1. the gas-phase dissociative electron attachment e⁻ + ZnF(OH) → Zn(OH) + F⁻: B2GP-PLYP-D3(BJ)//ωB97X-D3(BJ) (remark: not checked against measurements) thermochemical threshold energy at 0 K 1.87 eV
2. the reaction Ta(NH)I2* + H* → Ta(NH)I* + HI* on N-terminated ε-TaN(10-11): optB88-vdW//rev-vdW-DF2 (remark: the same calculation in rev-vdW-DF2 missed its lab check; no saddle, and the path may rise further) energy of the proposed path's top above the separately adsorbed reactants 2.84 eV